r²SCAN on r²SCAN+rVV10 geometries predicts that a surface Ru atom (bonded to 9 Ru, and to Zn of the adsorbate; 0.1 Å above the adsorbate-free surface's top heavy atom; one of 2 alike) beside intact adsorbed ZnMe2 on uncovered (0001) face of ruthenium (coverage 0.99 per nm²) (remark: at best metastable, as a reacted form is lower) has a Bader charge of Ru (ground state) of -0.02 e and a Bader charge of Ru (with the core hole, counting its charge) of -0.29 e.